P-3m1 ZrS2(0001) on I4/mcm SrS2(001), fit 2
functional: r2SCAN+rVV10
work of separation (WoS): 0.199 J/m²
closest atomic contact across the interface: 3.28 angstrom
dipole-induced potential shift at the interface: 0.222 eV

LaPb3(110)/Cu(110), lattice match 3
functional: r2SCAN+rVV10
work of separation (WoS): 2.14 J/m²
closest atomic contact across the interface: 2.68 angstrom
work function of the film minus that of the substrate: -1.25 eV

ZnTiO3(10−14) with a Ni(001) overlayer
functional: r2SCAN+rVV10
remark: this method failed a lab check: a work of adhesion's change between two substrates
interfacial cleavage energy: 1.86 J/m²
metal–substrate work of adhesion W_a (not exceeding 2σ_metal): 1.86 J/m²
θ_c: 111 deg

YSb(100)/V(100)
functional: r2SCAN+rVV10
work of separation (WoS): 2.72 J/m²
closest atomic contact across the interface: 2.84 angstrom
work function of the film minus that of the substrate: 0.258 eV

VB2(10-11)/ThTe(110)
functional: r2SCAN+rVV10
work of separation (WoS): 2.37 J/m²
closest atomic contact across the interface: 2.50 angstrom
work function of the film minus that of the substrate: 2.11 eV

Sr3SiO5(100)/BaMg2P2(10-11)
functional: r2SCAN+rVV10
work of separation (WoS): 1.11 J/m²
closest atomic contact across the interface: 1.97 angstrom
dipole-induced potential shift at the interface: -2.26 eV

Fm-3m Ag(100) on Pm-3m Mg3NF3(100)
functional: r2SCAN+rVV10
remark: this method failed a lab check: work of separation
work of separation (WoS): 1.05 J/m²

TiIr3(110)/RuO2(100)
functional: r2SCAN+rVV10
work of separation (WoS): 3.03 J/m²
closest atomic contact across the interface: 1.87 angstrom
work function of the film minus that of the substrate: -1.44 eV

YCuO2(11-20)/ZnO(10-10)
functional: r2SCAN+rVV10
work of separation (WoS): 1.57 J/m²
closest atomic contact across the interface: 1.99 angstrom
dipole-induced potential shift at the interface: -0.770 eV

Ba2ZrO4(001)/MgF2(100)
functional: r2SCAN+rVV10
work of separation (WoS): 0.697 J/m²
closest atomic contact across the interface: 1.97 angstrom
dipole-induced potential shift at the interface: -2.77 eV

CuAlTe2(103)/hexagonal MoTe2(0001), lattice match 2
functional: r2SCAN+rVV10
work of separation (WoS): 0.188 J/m²
closest atomic contact across the interface: 3.65 angstrom
dipole-induced potential shift at the interface: -0.0247 eV

TiN(100)/CaIn2P2(10-10), lattice match 2
functional: r2SCAN+rVV10
remark: this method failed a lab check: work of separation
work of separation (WoS): 0.605 J/m²

ScN(100)/SrSe(100)
functional: r2SCAN+rVV10
work of separation (WoS): 0.504 J/m²
closest atomic contact across the interface: 3.02 angstrom
dipole-induced potential shift at the interface: -0.207 eV

Pm-3m BaZrO3(100) on P42/mnm GeO2(100)
functional: r2SCAN+rVV10
work of separation (WoS): 1.11 J/m²
closest atomic contact across the interface: 1.79 angstrom
dipole-induced potential shift at the interface: -1.91 eV

I4/m Nb4N5(100) on C2/m BiSe2(10-1)
functional: r2SCAN+rVV10
remark: this method failed a lab check: work of separation
work of separation (WoS): 2.05 J/m²

P4/nmm Ta2Se(001) on Fm-3m TiN(100)
functional: r2SCAN+rVV10
work of separation (WoS): 0.691 J/m²
closest atomic contact across the interface: 3.08 angstrom
work function of the film minus that of the substrate: 0.861 eV